DFT results

rev-vdW-DF2 predicts that the formation of Mo(CH3NCH2)(N(CH3)2)3* and H* from Mo(N(CH3)2)4* on the (110) surface of Mo with Si preadsorbed at an areal density of 11.4 nm⁻² (1.75 nm² cell) (remark: this method missed its lab check on clean surfaces' barriers) has a transition-state level on the energy profile, with the gas-phase reactant as zero of -0.98 eV.
r²SCAN+rVV10//rev-vdW-DF2 gives the loss of one H atom from adsorbed NH3 to the Ru(0001) surface, leaving NH2* and H*, at a NH precoverage of 5.9 per nm² (1.02 nm² cell) (remark: the same calculation in rev-vdW-DF2 missed its lab check on clean surfaces' barriers; any barrier to entering the layer is left out) a transition-state level on the energy profile, with the gas-phase reactant as zero of 0.17 eV.